Calculated properties

DFT (r2SCAN) gives the Si knock-on in Si2N2O (in sinoite (c < b < a), an atom bonded to 3 N and 1 O in a 200-atom cell at 0 K, recoiling along [-1 0.3 -0.33], 23° off-bond, 0.6 Å from the O atom 1.5 Å ahead, one 32.6 eV recoil event) (remark: not checked against measurements) an excess potential energy ΔE_pot over the pristine lattice at the trajectory's highest-energy snapshot of 26.59 eV.
HSE06 on r2SCAN geometries gives the O knock-on in ZnGaInO4 (layered, Ga/Zn-ordered structure, axes b < a < c, bonded to 3 In and 1 Zn, 182-atom cell at 0 K, kicked along [-0.74 1 -0.52], 51° from pointing at a bonded neighbour, on a line that passes 0.7 Å from the Ga atom 3.8 Å ahead, one trajectory after a recoil of 17.2 eV) (remark: not checked against measurements; may be off, as a trajectory didn't conserve energy well; may depend on the k-points and the cell's size) an excess potential energy ΔE_pot over the pristine lattice at the trajectory's highest-energy snapshot of 12.71 eV.
r2SCAN molecular dynamics gives the Al knock-on in hexagonal AlN [P63mc, #186] (wz, primary knock-on atom with 4 N neighbours, 192 atoms, T = 0 K, launched along [-0.52 1 -0.48 0.13], 41° off a bond, passing 0.4 Å from the Al atom 3.1 Å downrange, one run at E_PKA = 61.6 eV) a potential energy relative to the perfect crystal at 36.14 fs of 36.96 eV, a potential energy relative to the perfect crystal at 54.12 fs of 44.64 eV, a potential energy relative to the perfect crystal at 80.07 fs of 42.96 eV, a potential energy relative to the perfect crystal at 121.36 fs of 37.66 eV, a potential energy relative to the perfect crystal at 182.47 fs of 35.61 eV and a potential energy relative to the perfect crystal at 271.26 fs of 31.06 eV.
PBEsol on r2SCAN geometries gives the In knock-on in cubic InP [F-43m, #216] (single 10.9 eV recoil event, 4 P nearest neighbours, 144-atom supercell at 0 K, initial velocity ~3° from [-1-1-1] and 68° from the vector to one of those neighbours, aimed to miss the P atom 4.4 Å ahead by 2.2 Å) (remark: not checked against measurements; may be off, as a trajectory didn't conserve energy well) an excess potential energy ΔE_pot over the pristine lattice at the trajectory's highest-energy snapshot of 8.21 eV.
r2SCAN molecular dynamics predicts that a recoiling Sb atom in Sb2Te3 (tetradymite structure, bonded to 6 Te, 140-atom cell at 0 K, at r2SCAN+rVV10's lattice, kicked along [-1 0.13 0.87 0.07], 18° from pointing at a bonded neighbour, on a line that passes 0.9 Å from the Te atom 2.8 Å ahead, one trajectory after a recoil of 32.6 eV) has a potential energy relative to the perfect crystal at 864.06 fs of 12.67 eV and a potential energy relative to the perfect crystal at 1291.56 fs of 9.88 eV.
PBEsol on r2SCAN geometries predicts that the Ga knock-on in hexagonal GaN [P63mc, #186] (wurtzite phase, primary knock-on atom with 4 N nearest neighbors, 192-atom simulation cell, T = 0 K, initial velocity toward one of them ~3° off the bond, 3° from the vector to a nearest neighbor and 108° from the c-axis, aimed 0.1 Å wide of the N atom 1.9 Å ahead, one 27.1 eV recoil event) (remark: not checked against measurements) has an excess potential energy ΔE_pot over the pristine lattice at the trajectory's highest-energy snapshot of 21.05 eV.
RPBE on r2SCAN geometries gives the In knock-on in GaInAs2 (ZB with CuAu ordering, 4 As nearest neighbours, 144-atom cell, 0 K, PKA direction [0.59 -0.24 1], 47° off the nearest-neighbour bond, straight-line miss distance 1.1 Å at the As atom 4.7 Å ahead, single run at 13.1 eV) (remark: not checked against measurements) an excess potential energy ΔE_pot over the pristine lattice at the trajectory's highest-energy snapshot of 9.42 eV.
RPBE on r2SCAN geometries gives the W knock-on in WSe2 (2H phase, Se coordination 6, 150 atoms, 0 K, r2SCAN+rVV10 a and c, recoil ~3° from the direction opposite one bond, 42° from the nearest bond, polar angle 47° from c, impact parameter 1.4 Å relative to the Se atom 3.9 Å ahead, one trajectory, recoil energy 24.8 eV) (remark: not checked against measurements) an excess potential energy ΔE_pot over the pristine lattice at the trajectory's highest-energy snapshot of 18.75 eV.
RPBE on r2SCAN geometries gives the Hf knock-on in HfO2 (m-phase baddeleyite, axes a < b < c, monoclinic angle 99°, bound to 7 O, 192-atom cell, 0 K, struck atom sent about 3° off [-100], 46° away from pointing at a bonded neighbour, impact parameter 0.9 Å relative to the O atom 3.4 Å in front, one simulation at a recoil energy of 46.9 eV) (remark: not checked against measurements) an excess potential energy ΔE_pot over the pristine lattice at the trajectory's highest-energy snapshot of 30.42 eV.
PBEsol on r2SCAN geometries predicts that the Al knock-on in cubic AlAs [F-43m, #216] (primary knock-on atom with 4 bonds to As, initial kinetic energy 17.2 eV, directed along [1 1 0.17], 28° from head-on with a bonded neighbor, aimed 0.5 Å wide of the Al atom 4.0 Å ahead, one 144-atom simulation at 0 K) (remark: not checked against measurements) has an excess potential energy ΔE_pot over the pristine lattice at the trajectory's highest-energy snapshot of 11.40 eV.
RPBE on r2SCAN geometries gives the F knock-on in AlF3 (α-AlF3, 2 Al neighbours, 176-atom supercell at 0 K, PKA direction ≈3° from [0001], 54° from the closest bond direction, impact parameter 0.8 Å with the F atom 4.1 Å ahead, single trajectory at E_PKA = 15.7 eV) (remark: not checked against measurements) an excess potential energy ΔE_pot over the pristine lattice at the trajectory's highest-energy snapshot of 11.60 eV.
RPBE on r2SCAN geometries gives the P knock-on in cubic GaP [F-43m, #216] (single 15.7 eV recoil along [1 0.08 0.09] in a 144-atom cell at 0 K, 4-fold Ga coordination, launched 55° from the vector to a bonded neighbour, initial line of flight passing 1.4 Å from the Ga atom 4.3 Å ahead) (remark: not checked against measurements) an excess potential energy ΔE_pot over the pristine lattice at the trajectory's highest-energy snapshot of 12.14 eV.
PBEsol on r2SCAN geometries gives the Si knock-on in SiO2 (α-quartz type, PKA coordinated by 4 O, 180-atom supercell, 0 K, recoil direction [-0.06 -0.94 1 0.29], 48° from the direction to a bonded neighbor, impact parameter 1.2 Å with the O atom 1.1 Å ahead, PKA energy 35.7 eV, single trajectory) (remark: not checked against measurements) an excess potential energy ΔE_pot over the pristine lattice at the trajectory's highest-energy snapshot of 26.99 eV.
r2SCAN molecular dynamics gives the Al knock-on in cubic AlSb [F-43m, #216] (single 13.1 eV recoil event, 4 Sb nearest neighbours, 144-atom supercell at 0 K, initial velocity ~3° from [111] and 3° from the vector to one of those neighbours, aimed to miss the Sb atom 2.7 Å ahead by 0.1 Å) a potential energy relative to the perfect crystal at 408.19 fs of 8.07 eV, a potential energy relative to the perfect crystal at 607.85 fs of 7.78 eV and a potential energy relative to the perfect crystal at 914.64 fs of 7.07 eV.
r2SCAN molecular dynamics gives a recoiling S atom in WS2 (2H polytype, bonded to 3 W, 150-atom cell at 0 K, at r2SCAN+rVV10's lattice, kicked about 3° off [0001], 47° from pointing at a bonded neighbour, on a line that passes 0.2 Å from the S atom 3.1 Å ahead, one trajectory after a recoil of 35.7 eV) (remark: may be off, as a trajectory didn't conserve energy well) a potential energy relative to the perfect crystal at 442.26 fs of 19.66 eV, a potential energy relative to the perfect crystal at 664.46 fs of 16.85 eV, a potential energy relative to the perfect crystal at 996.8 fs of 14.87 eV and a potential energy relative to the perfect crystal at 1490.34 fs of 12.15 eV.
r2SCAN molecular dynamics predicts that a recoiling Si atom in Si3N4 (β-Si3N4 structure, bonded to 4 N, 182-atom cell at 0 K, kicked along [-0.54 0.06 0.49 -1], 34° from pointing at a bonded neighbour, on a line that passes 0.3 Å from the Si atom 3.0 Å ahead, one trajectory after a recoil of 97.2 eV) has a potential energy relative to the perfect crystal at 36.7 fs of 58.79 eV, a potential energy relative to the perfect crystal at 55.52 fs of 70.54 eV, a potential energy relative to the perfect crystal at 82.2 fs of 65.48 eV, a potential energy relative to the perfect crystal at 123.4 fs of 55.44 eV, a potential energy relative to the perfect crystal at 184.29 fs of 48.58 eV and a potential energy relative to the perfect crystal at 275.06 fs of 41.43 eV.